Simulation summary

[PBEsol on HSE06 geometries] α-alumina in No. 167, Al-site La next to Al-site C, charge 0, spin 1/2, about C1 symmetry, nucleus: Al with 6 O at 1.76 to 2.05 Å, 2.44 Å from the atom with the most spin: ²⁷Al CQ = -7.98 MHz, N↑ − N↓ in the atom's Voronoi cell = 0.004 electrons
[DFT-HSE06] aluminum nitride, Al-site Tc, charge -1, spin 5/2, about C3v symmetry, nucleus: Al with 4 N at 1.84 to 1.91 Å, 3.12 Å from the atom with the most spin, mean of 6 alike: ²⁷Al CQ = -4.36 MHz, EFG asymmetry parameter η = 0.43, N↑ − N↓ in the atom's Voronoi cell = 0.031 electrons, spin-up minus spin-down s occupation in the atom's PAW sphere = 0.002 electrons, Np↑ − Np↓ in the atom's PAW sphere = 0.004 electrons, d-projected spin magnetization within the atom's PAW sphere = 0.006 electrons